We ran HSE06 on r2SCAN geometries (VASP) on Hf on Si's site at the extrinsic stacking fault on (111) in Si (space group Fd-3m) (charge 0, relative to its site in the bulk) (remark: not checked against measurements; a lower structure may be missing) and found that its segregation energy in a cubic-stacked layer 1.2 Å from the fault centre is -0.345 eV and its segregation energy in a hexagonally stacked layer 2.0 Å from the fault centre is -0.035 eV.
We ran PBEsol on rescaled r2SCAN geometries (VASP) on In occupying the Si lattice site at a (4,4)-type quadruple Shockley fault lying in the (0001) plane of SiC (silicon carbide) (space group P6$_3$mc, No. 186) (4H polytype, Zhdanov numbers counted towards the Si face, charge -1, relative to its hexagonal site in the bulk on the polar fault's lower-energy side) (remark: not checked against measurements; uncertain by about 0.01 eV from the potential step across the fault) and found that its segregation energy E$_{seg}$ (negative if favourable) in locally hexagonal stacking, 0.9 Å from the fault centre on the anion-face side is 0.122 eV and its site energy at 1.6 Å from the fault center toward the cation face (cubic stacking) is 0.181 eV.
We ran r2SCAN (VASP) on K interstitial at the (111) coherent twin boundary in Ge (germanium) (space group Fd$\bar{3}$m, No. 227) (charge +1, relative to its lowest site in the bulk) (remark: not checked against measurements) and found that its site energy at 0.0 Å from the fault center with 6 Ge neighbors is -1.285 eV, its site energy at 2.9 Å from the fault center with 10 Ge neighbors is -0.015 eV, its site energy at 3.7 Å from the fault center with 10 Ge neighbors is -0.009 eV and its site energy at 7.0 Å from the fault center with 10 Ge neighbors is 0.003 eV.
We ran r2SCAN (VASP) on Te_As at the (110) APB in GaAs (gallium(III) arsenide) (space group F$\bar{4}$3m, No. 216) (after sliding sideways from the ideal structure, charge +1, relative to its site in the bulk) (remark: not checked against measurements) and found that its E$_{site}$ at d = 1.1 Å from the fault center (neighbors: 1 As, 3 Ga) is 0.177 eV, its site energy at 3.0 Å from the fault center with 4 Ga neighbors is 0.005 eV, its site energy at 5.0 Å from the fault center with 4 Ga neighbors is 0.002 eV and its site energy at 7.0 Å from the fault center with 4 Ga neighbors is 0.021 eV.